First-principles data

[r2SCAN] NbGdO4 (P2/c, #13): single-axis rms displacement u_rms (Gd, 298 K) = 0.064 Å, single-axis rms displacement u_rms (Nb, 298 K) = 0.059 Å, single-axis rms displacement u_rms (O, 298 K) = 0.079 Å
[r2SCAN+U] FeMnSbO6 (P4_2nm, #102): single-axis rms displacement u_rms (Mn, 298 K) = 0.051 Å, single-axis rms displacement u_rms (Fe, 298 K) = 0.060 Å, single-axis rms displacement u_rms (Sb, 298 K) = 0.050 Å, single-axis rms displacement u_rms (O, 298 K) = 0.070 Å
[r2SCAN] Cu2InGaSe4 (I-42m): single-axis rms displacement u_rms (Cu, 298 K) = 0.133 Å, single-axis rms displacement u_rms (In, 298 K) = 0.107 Å, single-axis rms displacement u_rms (Ga, 298 K) = 0.100 Å, single-axis rms displacement u_rms (Se, 298 K) = 0.099 Å
[r2SCAN] SrBOF3 (P2_1/c, #14): single-axis rms displacement u_rms (Sr, 298 K) = 0.098 Å, single-axis rms displacement u_rms (B, 298 K) = 0.087 Å, single-axis rms displacement u_rms (O, 298 K) = 0.100 Å, single-axis rms displacement u_rms (F, 298 K) = 0.112 Å
[r2SCAN+rVV10] Sr6TeSe3S2 (C2/m): single-axis rms displacement u_rms (Sr, 298 K) = 0.098 Å, single-axis rms displacement u_rms (Te, 298 K) = 0.092 Å, single-axis rms displacement u_rms (Se, 298 K) = 0.096 Å, single-axis rms displacement u_rms (S, 298 K) = 0.099 Å
[r2SCAN] InKF4 (Pnma, #62): single-axis rms displacement u_rms (K, 298 K) = 0.140 Å, single-axis rms displacement u_rms (In, 298 K) = 0.099 Å, single-axis rms displacement u_rms (F, 298 K) = 0.149 Å
[r2SCAN+U] NiSnB2O6 (R-3, #148): single-axis rms displacement u_rms (Ni, 298 K) = 0.063 Å, single-axis rms displacement u_rms (Sn, 298 K) = 0.055 Å, single-axis rms displacement u_rms (B, 298 K) = 0.065 Å, single-axis rms displacement u_rms (O, 298 K) = 0.071 Å
[r2SCAN+rVV10] CdNaSb (Pnma, #62): single-axis rms displacement u_rms (Na, 298 K) = 0.168 Å, single-axis rms displacement u_rms (Cd, 298 K) = 0.141 Å, single-axis rms displacement u_rms (Sb, 298 K) = 0.125 Å
[r2SCAN] mullite-type Al4Bi2O9: single-axis rms displacement u_rms (Bi, 298 K) = 0.069 Å, single-axis rms displacement u_rms (Al, 298 K) = 0.062 Å, single-axis rms displacement u_rms (O, 298 K) = 0.078 Å
[r2SCAN] chalcopyrite ZnSiP2 (I-42d): single-axis rms displacement u_rms (Zn, 298 K) = 0.091 Å, single-axis rms displacement u_rms (Si, 298 K) = 0.075 Å, single-axis rms displacement u_rms (P, 298 K) = 0.077 Å
[r2SCAN] ordered Ba0.5Sr0.5O (R-3m, #166): single-axis rms displacement u_rms (Ba, 298 K) = 0.090 Å, single-axis rms displacement u_rms (Sr, 298 K) = 0.085 Å, single-axis rms displacement u_rms (O, 298 K) = 0.100 Å
[r2SCAN+U] CaNiAsO5H (P2_12_12_1, #19): single-axis rms displacement u_rms (Ca, 298 K) = 0.087 Å, single-axis rms displacement u_rms (Ni, 298 K) = 0.073 Å, single-axis rms displacement u_rms (H, 298 K) = 0.139 Å, single-axis rms displacement u_rms (As, 298 K) = 0.066 Å, single-axis rms displacement u_rms (O, 298 K) = 0.088 Å